Simulation summary

According to r²SCAN shifted to the HSE06 gap, Rb$_{2}$Co$_{2}$RhS$_{4}$ in Fmmm, no. 69 has an index of refraction along a at a wavelength of 589 nm of 3.07, a n$_{b}$(589 nm) of 2.00 and an index of refraction for c-polarized light (589 nm) of 2.78. At the r²SCAN shifted to the HSE06 gap level, Ce2ThS5 in Pnma shows an index of refraction along a at a wavelength of 589 nm of 2.65, a n$_{b}$(589 nm) of 2.75 and an index of refraction for c-polarized light (589 nm) of 2.64.